{"formula": "CsRbNpO4", "sg": "I4mm", "xc": "DFT (r2SCAN)", "average volume per atom [Å³/atom]": 20}